V2Re3CoGa2 in R3m, no. 160 | revTPSS | calculated E_gap 0.00 eV
Ga3AlN4 in Cm, no. 8 | HSE06@PBE | calculated E_gap 3.75 eV [observed: Al0.25Ga0.75N (alloy, amorphous): optical gap 4.1 eV (film, from transmission cutoff near 300 nm, UV-visible transmission)]
iridium in Fd-3m, no. 227 | PBE+rVV10L | calculated E_gap 0.00 eV [observed: Ir (phase not stated): band gap 0 eV (metallic, no gap)]
CdMgBr2I2 in Pmm2, no. 25 | DFT (LDA) | calculated E_gap 2.14 eV
AgAl in P-6m2, +2% biaxial strain in the (0001) plane, other dimensions held | TPSS | calculated E_gap 0.00 eV
ZrSiC2 in P3m1 | rSCAN | calculated E_gap 1.36 eV
In2O3 in Pbcn, +1.5% biaxial strain in the (001) plane | PBE0@PBE | calculated E_gap 2.96 eV [observed: unstrained In2O3 (bixbyite, Ia-3): band gap 2.7 eV (indirect, from optical absorption, approximate)]
B2NP in R3m, +2% biaxial strain in the (0001) plane | HSE06@PBE | calculated E_gap 1.45 eV
GeSiN2O in Cm, no. 8, -3.6% biaxial strain in the (001) plane | GW (G0W0 from PBEsol) | calculated E_gap 6.22 eV
SnBrI, two-dimensional crystal, on the lattice of PbBrI | HSE06@PBE | calculated E_gap 2.79 eV
Si3C2Ge in Imm2, no. 44, -3% biaxial strain in the (001) plane | DFT-PBE | calculated E_gap 0.00 eV
InAlN2 in P3m1, no. 156, -2% biaxial strain in the (0001) plane | DFT-PBE (remark: doubtful: the gap is so narrow that the bands may be crossed or inverted) | calculated E_gap 0.12 eV [observed: Al0.5In0.5N (alloy, wurtzite, P63mc): optical gap 2.56 eV (film, sputtered on sapphire, degenerate n-type 10^20-10^21 cm-3, Burstein-Moss shifted)]
SnC in P63mc, at 12 GPa | DFT-PBEsol | calculated E_gap 1.28 eV
ScGaN2 in R-3m, no. 166 | GW (G0W0 from PBE) | calculated E_gap 2.59 eV
Ru2Cl3Br3 in Amm2, no. 38, +1.6% biaxial strain in the (001) plane | r²SCAN+rVV10 | calculated E_gap 0.00 eV
HfZr2TiO8 in C222, no. 21 | DFT-PBEsol | calculated E_gap 3.03 eV
AlBN2 in Cm, no. 8, +1.6% biaxial strain in the (100) plane | DFT-r2SCAN | calculated E_gap 3.34 eV
GeSe, sheet | DFT-HSE06 | calculated E_gap 1.56 eV
Ca3PBi in Pmm2 | r²SCAN+D3(BJ) | calculated E_gap 0.27 eV
Tl2ZnCl4 in P21 | DFT (LDA) (remark: doubtful: it relaxed to a cell whose proportions differ from the given one's by over 8%) | calculated E_gap 3.26 eV
SnGeSeS3 in P1, no. 1, -1% uniaxial strain along [001] | DFT-PBE | calculated E_gap 1.80 eV
W2S3Se in Pm | PBE0@PBE | calculated E_gap 2.02 eV
tetragonal Mo5Si3 in I4/mcm, +1% biaxial strain in the (001) plane, other dimensions held | DFT-PBE | calculated E_gap 0.00 eV [observed: unstrained Mo5Si3 (I4/mcm): band gap 0 eV (metallic, no gap)]
ScSbTe3, two-dimensional crystal | DFT-PBEsol | calculated E_gap 0.40 eV